NaBaVO4 in P-3m1 was studied in r2SCAN+U, where its mean atomic volume equals 15.8 Å^3/atom.